tetragonal BaMnF$_{4}$ (I4$_{1}$/amd, tetragonal) by hybrid DFT (HSE06) => computed minimum direct energy gap 5.15 eV
rhombohedral Ca$_{3}$PuBr$_{8}$ (R-3m, rhombohedral) by hybrid DFT (HSE06) => computed minimum direct energy gap 1.64 eV